Computed values

Crystal	Theory	Remark	Result
SiHOH(a) → OH(a) + SiH(a) on the ruthenium (101̄1) surface	r2SCAN+rVV10//rev-vdW-DF2	the same calculation in rev-vdW-DF2 missed its lab check	forward activation barrier from the adsorbed reactant 0.77 eV
the reaction SiBr2* → SiBr* + Br* on Mo(111)	optB88-vdW//rev-vdW-DF2	the same calculation in rev-vdW-DF2 missed its lab check; a reactant or product has no intact minimum; further bonds break past the saddle	forward activation barrier from the adsorbed reactant 0.03 eV; TS energy vs. gas-phase reactant -3.67 eV